Crystal, Space group, System, Method, Remark, Result
(1 0 1)-oriented Cr2La3N6 surface, I4/mmm, 11.2 Å thick layer, HSE06, doubtful, work function Φ 3.83 eV
CaMg3O12Ti4, Pm, -, rSCAN, doubtful: it includes the strain energy of another functional's geometry, ΔE_mix vs. Pnma CaTiO3 and Pnma MgTiO3 19.49 meV atom⁻¹